Computed values

SevenNet-l3i5+D3(BJ) (machine-learned potential) run on Ag4Bi3SbO4S4 [I4mm] (remark: doubtful: the cell and its end members may not have kept one structure) finished: ΔE_mix vs. P4/nmm AgBiOS and P4/nmm AgSbOS = -12.59 meV atom⁻¹